We ran PBEsol on a CdTe(001) slab [P4₂/mnm] (11.5 Å film) and found that its ionization potential is 5.2 eV. When CdTe (phase not stated) is measured, the ionisation energy is 5.78 eV (photothreshold).
When a sheet of InSb₅Se₄Te₅ is calculated with PBEsol (remark: doubtful), the CBM depth below vacuum is 4.4 eV.
We ran PET-OMat-S (machine-learned potential) on VNi₅ [Cmmm] and found that its wavenumber of the lowest-lying optical phonon at the Brillouin zone centre (negative if imaginary) is 174.4 cm^-1.
We ran r2SCAN on a Nb₂Sn₃(110) slab [Cmce] (11.2 Å film) and found that its average nearest-neighbor distance is 2.829 angstrom, its vertical distance between the film's topmost and bottommost nuclei is 11.55 angstrom and its shortest interatomic distance is 2.746 angstrom.
We ran HSE06 on Pd₃Ni₃Ag₂Sn₄ [P2/m] and found that its electronic density of states near the Fermi level (within about 0.4 eV) is 0.255 states/eV per atom.
We ran r2SCAN on a Sr atom occupying a La lattice site (SrLa) in LaIn₂Sn [P4/mmm] (1 in 8) and found that its unit-cell edge length a is 4.720 angstrom, its lattice parameter c is 4.922 angstrom, its doped-site bond distance d_avg, averaged over the 12 nearest neighbours is 3.390 angstrom and its per-atom volume change ΔV/V0 is 0.366 %.
We ran r2SCAN on Al₂InGaN₄ [Cm] and found that its ρ is 5.149 g/cm3, its average nearest-neighbor distance is 1.926 angstrom, its unit-cell edge length a is 21.73 angstrom, its unit-cell edge length b is 3.225 angstrom, its lattice parameter c is 5.608 angstrom and its conventional unit-cell parameter β is 104.8 °.
We ran HISS on Cd2HgSe2Te [P3m1] and found that its computed width of the largest electronic gap close to EF is 0.700 eV and its computed E_LUMO − E_HOMO is 0.700 eV.